DFT results

With HSE06, we obtain for Cd2CsLi2RbTe4 in C222 a mean distance from Rb to its 8 nearest neighbours of 3.978 Å.